Calculations on a vacancy of Sn next to interstitial H in α-SnO in P4/nmm (charge -1, C1 but nearly Cs symmetry, local vibrational mode: the highest of 3, mainly a stretch of O-H) with r2SCAN meta-GGA yield a ν<sub>anh</sub>(0→1) of the uncoupled mode of 3488 cm^-1, a first-overtone band position including anharmonicity of 6810 cm^-1, an anharmonic fundamental frequency with H replaced by D of 2570 cm^-1, an anharmonic H/D frequency ratio of 1.357 and a percentage change in wavenumber from harmonic to anharmonic of -4.4 %.
With r2SCAN meta-GGA, we obtain for B on C's site next to interstitial H in 3C-SiC in F-43m (3C polytype, charge 0, C2v symmetry, local vibrational mode: the highest of 3, mainly a stretch of B-H) a ν<sub>anh</sub>(0→1) of the uncoupled mode of 2483 cm^-1, a first-overtone band position including anharmonicity of 4868 cm^-1, an anharmonic fundamental frequency with H replaced by D of 1848 cm^-1, an anharmonic H/D frequency ratio of 1.343 and a percentage change in wavenumber from harmonic to anharmonic of -3.9 %.